| Crystal | System | Theory | Remark | Reaction energy (from the separated reactants to the separated products) [eV] |
|---|---|---|---|---|
| amorphous HfO2 with 6.7 OH/nm² | reaction O-H* + HfCl4 → O-HfCl3* + HCl at a full inhibitor layer of pivalic acid (bound by tBuCOOH + OH* → C5H9O2* + H2O; 3.3 per nm²), less one molecule per cell,, in-plane cell area 1.19 nm² | r2SCAN+rVV10 | not checked against measurements; one patch of a glass that a learned potential made | -0.63 |